According to harmonic transition-state theory on optB88-vdW//rev-vdW-DF2, the reaction NH* → H* + N* on Si-terminated ZrSi2(021) (axes c < a < b) (remark: the same calculation in rev-vdW-DF2 missed its lab check on barriers) has a log10(k$_1$/s⁻¹), forward step, T = 200 °C of -0.8, a log10(k$_1$/s⁻¹), forward step, T = 300 °C of 1.7, a log10(k$_1$/s⁻¹), forward step, T = 400 °C of 3.4 and a lg(k$_{rev}$/s⁻¹) at 300 °C, site-normalised, unit coverages of 1.2. At the optB88-vdW//rev-vdW-DF2 level, Cl loss from TiCl$_3$* to give TiCl$_2$* and Cl* on the Si-terminated (210) facet of TiSi (axis convention b < c < a) (remark: this method puts whole depositions too far uphill) shows a Δ$_r$E for separately adsorbed species of 0.41 eV. At the TASK on r2SCAN+rVV10 geometries level, 2H-MoS$_2$ (space group P63/mmc) doped with 2.3×10²¹ cm⁻³ rhenium occupying 12.5% of the molybdenum sites (bulk layered material, ordered neutral dopants, lattice constants fixed at pristine r2SCAN+rVV10 values, SOC neglected) (remark: not checked against measurements) shows an electron–dopant coupling strength (RMS matrix element × cell volume, Δk = 1.14 Å⁻¹, 0.02 eV from the CB edge) of 19 eV Å³. According to r2SCAN+rVV10, the band of the bend of NH bonded to two Si (the lower in wavenumber of 2 such; 2 modes per cell) at the reacting site before the step N-H* + MoCl5 → N-MoCl4* + HCl on (0001) surface of β-Si$_3$N$_4$ bearing 6.0 NH$_2$ and 6.0 NH per square nanometer (1.5 nm² surface cell) (remark: not checked against measurements) has a surface-normal component of the infrared intensity per cell of 1.4 km/mol. At the DFT-HSE06 level, an O vacancy with added NH near the interface of amorphous SiO2 on amorphous InGaZnO4 (3.3 Å into the amorphous InGaZnO4 from interface 1) (remark: one site in one model; includes a wider rearrangement of the stack; a lower structure may be missing; not checked against measurements) shows an E$_b$(NH) (free-radical reference, E$_F$ = E$_{CBM}$ of a-InGaZnO$_4$, positive if bound) of 3.40 eV. At the r2SCAN-D4//ωB97X-D3(BJ) level, the gas-phase dissociative electron attachment e⁻ + WO2(NMe2)2 → WO(NMe2)2⁻ + O (remark: not checked against measurements) shows a thermodynamic threshold energy at 0 K of 7.19 eV. At the ωB97M-V/SMD//B3LYP-D4 level, the third transition state in the aqueous cleavage of the Si-N bond of SiF3-N(SiH3)2 (a cluster model of silicon nitride) by H2SO4 (3 further explicit waters, etchant at 1 mol/L, its parts already together, associative path; at this point: H transfer) shows a Si-N WBO (bond to leaving group) of 0.54, an IAO atomic charge at the Si centre of 2.00 e and a leaving N atom charge (IAO) of -1.12 e. According to rev-vdW-DF2 on r2SCAN+rVV10 geometries, Pd adatom on free-standing N-doped monovacancy graphene, with the 3 atoms around the C vacancy replaced by N (remark: not checked against measurements) has a barrier to cross the sheet from its landing position of 2.70 eV. At the optB88-vdW//rev-vdW-DF2 level, Ti(N(CH3)2)2NCl adsorbed on N/Ti-terminated TiN(100) (remark: the same calculation in rev-vdW-DF2 missed its lab check) shows a formation energy relative to Ti(s), CH$_4$(g), NH$_3$(g), HCl(g) and H$_2$(g) of -2.19 eV. According to scalar-relativistic r2SCAN, an isolated neutral Li–K atom pair (μ < 0 if K is δ−, lowest-energy electronic solution found) has a permanent dipole moment (PDM) at R = 0.05 Å of 1.11 D, a permanent dipole moment (PDM) at R = 0.07 Å of 1.74 D, a permanent dipole moment (PDM) at R = 0.1 Å of 1.75 D, a permanent dipole moment (PDM) at R = 0.125 Å of 1.74 D, a permanent dipole moment (PDM) at R = 0.15 Å of 1.60 D and a permanent dipole moment (PDM) at R = 0.2 Å of 1.50 D. At the HSE06+D3(BJ)//r2SCAN+rVV10 level, a 4-atom W cluster on hydroxylated α-Al$_2$O$_3$(0001), with 15.3 bridging OH per nm² (lowest-energy geometry found, no chemical reaction with the support) (remark: the same calculation in r2SCAN+rVV10 missed its lab check; may include a change of the surface itself; rests on an intact structure that is metastable against reacting with the surface) shows an energy gain per atom on clustering of isolated adatoms (positive if clustering is favorable) of 2.85 eV, a mean adsorption energy per atom relative to free atoms (positive = exothermic) of 3.95 eV and an energy cost of dividing into two surface-bound clusters with 2 and 2 atoms of 4.91 eV. According to DFT-PBEsol, the Si-terminated fluorite NiSi2(111) / about 10 Å of melt-quenched TaN / Si-terminated fluorite NiSi2(111) junction (energetically lowest of 3 small configurations, bottom layer first, close-packed directions parallel, twinned leads) (remark: the same calculation in r2SCAN missed its lab check; a learned potential made the glass) has a rigid W$_{sep}$ at the weakest rigid cut of 2.78 J m-2, a W$_{sep}$ (relaxed) at the weakest rigid cut of 2.49 J m-2, a rigid work of separation (between the lower NiSi2 and the TaN) of 3.62 J/m² and a rigid work of separation (between the TaN and the upper NiSi2) of 3.34 J/m².